rhombohedral HfZr4O10 in R-3m, at 6 GPa
functional: DFT-PBE
volumetric change: -2.358 %

tetragonal GeAs2S2Te2 in I-4m2
functional: DFT-r2SCAN
remark: doubtful: it includes the strain energy of another functional's geometry
E_f: 0.16 eV/atom